Simulation summary

Cmcm CaTi2O4(001) on P63/mmc MoSe2(0001) was studied in r2SCAN+rVV10 with HSE06 band edges (remark: this method failed a lab check: a barrier's change between two metals on one substrate), where its electron barrier equals 0.46 eV and its hole barrier equals 0.94 eV. A15 tungsten(110) on cubic neodymium monoselenide (100) was studied in r2SCAN+rVV10, where its work of separation equals 2.31 J/m², its shortest distance across equals 2.63 Å and its contact potential equals 2.16 eV. hexagonal yttrium disilicide (10-10) on γ-Sr<sub>2</sub>GeSe<sub>4</sub>(010) was studied in r2SCAN+rVV10, where its shortest distance across equals 2.67 Å and its interface dipole equals 0.93 eV. Within r2SCAN+rVV10 with HSE06 band edges, orthorhombic nickel monosilicide (111)/trigonal hafnium disulfide (0001) (remark: this method failed a lab check: a barrier's change between two metals on one substrate) is found to have an electron barrier of 0.27 eV and a hole barrier of 1.58 eV. orthorhombic perovskite potassium niobate (010) on tetragonal magnesium silicon arsenide (101) was studied in r2SCAN+rVV10, where its work of separation equals 0.95 J/m², its shortest distance across equals 1.97 Å and its interface dipole equals -0.73 eV. hafnium nitride deposited on c-BN(001) was studied in r2SCAN with HSE06 band edges (remark: this method failed its lab check), where its electron barrier equals 3.67 eV and its hole barrier equals 2.11 eV. Within r2SCAN+rVV10, CsCl-type YAg(100) on wurtzite-derived Mg<sub>2</sub>PN<sub>3</sub>(100) (remark: this method failed a lab check: work of separation) is found to have a work of separation of 2.18 J/m². ruthenium diboride deposited on 6H-SiC(0001) was studied in r2SCAN with HSE06 band edges (remark: this method failed its lab check), where its electron barrier equals 1.70 eV and its hole barrier equals 1.21 eV. Within r2SCAN with hybrid band edges, a-Si<sub>0.9</sub>Nb<sub>0.1</sub>O<sub>2.05</sub> on top of gallium nitride (remark: a learned potential made the glass) is found to have a hole barrier of 2.292 eV. ZrCr2 on AlN(000-1) was studied in r²SCAN, where its interface energy equals 2.31 J/m². Ag<sub>3</sub>Sn deposited on gallium nitride (0001) was studied in r2SCAN with HSE06 band edges (remark: this method failed its lab check), where its electron barrier equals 0.77 eV and its hole barrier equals 2.38 eV. orthorhombic Ag<sub>3</sub>PSe<sub>4</sub>(110)/monoclinic hafnium oxide (10-1) was studied in r2SCAN+rVV10 with HSE06 band edges, where its valence offset (film less substrate) equals 2.25 eV and its conduction offset (film less substrate) equals -2.09 eV.